Simulation summary

optB88-vdW run on Ti2ScKO6 (space group No. 123) finished: calculated Eg (direct) = 1.818 eV
PBEsol run on FeOCl, free-standing 2D crystal (remark: not the ground state) finished: formation energy per atom = -0.96 eV atom⁻¹